Simulation summary

1. CoICl in No. 33: r²SCAN+rVV10 max. atomic moment 2.39 Bohr magnetons, magnetisation μ0M 0.00 T, magnetic energy difference ΔE = E_other − EFM (lowest-energy other order) -41 meV per magnetic atom